DFT results

## Cs$_{2}$P$_{3}$ [No. 69]
r²SCAN+rVV10 results
density: 3.40 g/cm3
formation energy with respect to competing phases: -59 meV atom⁻¹
E$_{coh}$: 3.06 eV atom⁻¹

## Cs$_{3}$CoFe$_{3}$O$_{8}$ [No. 1]
r²SCAN+U results
cell volume per atom: 19.2 Å³/atom

## NaGaH4 [I-4]
r2SCAN results
magnetic moment per atom: 0.00 Bohr magnetons per atom

## Ir$_{3}$S$_{8}$ [No. 148]
r2SCAN results
largest site-resolved magnetic moment: 0.22 μ_B
saturation magnetisation μ_0M_s: 0.00 T
energy gain of the FM state over the most stable alternative spin configuration: -17 meV per magnetic atom